Computed values

trigonal yttrium oxyfluoride, Liᵢ defect by DD-RSH-CAM (remark: this charge state isn't settled) => r_min(Li–F), charge state q = -1 1.99 Å